Computed values

Calculations on NbRhPdCu (I-4m2) with r2SCAN meta-GGA yield a DOS at the Fermi level of 0.44 per eV per atom.

Calculations on Pt2RhGe (Fmmm, #69) with r2SCAN meta-GGA yield a DOS at the Fermi level of 0.86 per eV per atom.

Calculations on Ba3Pt2Sn3 (Cmcm, #63) with r2SCAN meta-GGA yield a DOS at the Fermi level of 0.50 per eV per atom.

Calculations on La2CoRh (Amm2, #38) with r2SCAN meta-GGA yield a DOS at the Fermi level of 0.56 per eV per atom.

Calculations on MgAg2Zn4 (Cm, #8) with r2SCAN meta-GGA yield a DOS at the Fermi level of 0.23 per eV per atom.

Calculations on YNi2Al5 (Immm, #71) with r2SCAN meta-GGA yield a DOS at the Fermi level of 0.28 per eV per atom.

Calculations on Ta2VB6 (P6/mmm, #191) with r2SCAN meta-GGA yield a DOS at the Fermi level of 0.33 per eV per atom.

Calculations on Y3Ni4B4C3 (I4/mmm, #139) with r2SCAN meta-GGA yield a DOS at the Fermi level of 0.29 per eV per atom.

With r2SCAN meta-GGA, we obtain for Y2RuIrZn (Imm2, #44) a DOS at the Fermi level of 0.59 per eV per atom.

With r2SCAN meta-GGA, we obtain for Sc3GaB4 (Pmmm, #47) a DOS at the Fermi level of 0.28 per eV per atom.

Calculations on Y2PtAs2 (P63mc, #186) with r2SCAN meta-GGA yield a DOS at the Fermi level of 0.14 per eV per atom.

Calculations on Fe2As (P4/nmm, #129) with r2SCAN meta-GGA yield a DOS at the Fermi level of 0.43 per eV per atom.

Calculations on YTa6C3S6 (C2/m, #12) with r2SCAN meta-GGA yield a DOS at the Fermi level of 0.23 per eV per atom.

With r2SCAN meta-GGA, we obtain for Nb5Ge2As (I4/mcm, #140) a DOS at the Fermi level of 0.51 per eV per atom.

With r2SCAN meta-GGA, we obtain for ZrNbCo2 (P21/m, #11) a DOS at the Fermi level of 0.69 per eV per atom.

Calculations on Ti2W3Si4 (P21/c, #14) with r2SCAN meta-GGA yield a DOS at the Fermi level of 0.58 per eV per atom.

With r2SCAN meta-GGA, we obtain for HfTiNi4 (F-43m, #216) a DOS at the Fermi level of 0.83 per eV per atom.

With r2SCAN meta-GGA, we obtain for ScMgPdAg (F-43m, #216) a DOS at the Fermi level of 0.61 per eV per atom.

With r2SCAN meta-GGA, we obtain for Zr2NbBi (P4/mmm, #123) a DOS at the Fermi level of 0.58 per eV per atom.

Calculations on HfNbIn2 (P4/mmm, #123) with r2SCAN meta-GGA yield a DOS at the Fermi level of 0.44 per eV per atom.

With r2SCAN meta-GGA, we obtain for TbAuIn (P-62m, #189) a DOS at the Fermi level of 0.34 per eV per atom.

Calculations on BaPd5Sn3 (Cmcm, #63) with r2SCAN meta-GGA yield a DOS at the Fermi level of 0.40 per eV per atom.

Calculations on SrPdBN (P4/nmm, #129) with r2SCAN meta-GGA yield a DOS at the Fermi level of 0.048 per eV per atom.

Calculations on La3Ni8Ag (R3m, #160) with r2SCAN meta-GGA yield a DOS at the Fermi level of 0.55 per eV per atom.